{"compound": "Fe4VZr5", "space_group": "P4/mmm", "method": "r2SCAN", "mean atomic volume [A^3/atom]": 17}